## GaRbC2O6 [#148]
LDA results
calculated Eg^dir: 4.703 eV